Formula & Space group & System & experimental value & Functional & Remark & Result \\
\hline
PbSb₂Te₄ & - & isolated sheet & - & hybrid DFT (HSE06) & - & computed smallest direct gap 1.284 eV \\
CdMgS₂ & R3̄m, No. 166 & - & - & DFT (r2SCAN) & - & volume 19.0 Å³/atom \\
ZnCdO₂ & Cm, No. 8 & +1.5% (001) biaxial strain & - & r²SCAN0 & - & computed band gap 2.43 eV \\
AgW₃ & P2/m, No. 10 & P = 7.5 GPa & - & DFT-PBE & - & longest distance from W to its first shell of neighbours 3.287 Å; change in volume -2.941 % \\
MnCdS₂ & P3̄m1, No. 164 & - & - & DFT-PBE & not the ground state & bulk modulus 76 GPa \\
beta-lithium aluminide & Fd3̄m, No. 227 & -1% (111) biaxial strain & - & MACE-MPA-0 (machine-learned potential) & - & lowest optical phonon at the zone centre (negative if imaginary) 255.4 cm⁻¹ \\
Zn₂Y & P6₃/mmc, No. 194 & - & - & SevenNet-0 (machine-learned potential) & - & volume 19.4 Å³/atom \\
Ga₆AuGd₂Si₄ & R3̄m, No. 166 & - & - & PBE+U & - & lattice constant a 4.275 Å; lattice constant c 50.64 Å \\
rock-salt AgCl & Fm-3m & +1.6% biaxial strain in the (111) plane & unstrained AgCl (Fm-3m): smallest direct gap 5.15 eV & PBE+D3(BJ) & - & computed smallest direct gap 2.935 eV \\
Ge₅HfN₈ & Pm, No. 6 & - & - & DFT-PBEsol & - & density 5.865 g/cm³; mean distance to the nearest neighbour 1.859 Å; lattice constant a 8.100 Å; lattice constant b 3.147 Å; lattice constant c 8.176 Å; β of the conventional cell 117.4 ° \\
ThNa₂N₂ & P3̄, No. 147 & P = 6 GPa & - & DFT-PBEsol & - & electron effective mass 0.83 m_e \\
Mo3VS2Te6 & Pmm2 & +3% biaxial strain in the (010) plane & - & rev-vdW-DF2 & - & lattice constant a 3.555 Å; lattice constant b 13.47 Å; lattice constant c 6.148 Å; density 6.593 g/cm³; mean distance to the nearest neighbour 2.622 Å; shortest distance from Te to its first shell of neighbours 2.680 Å \\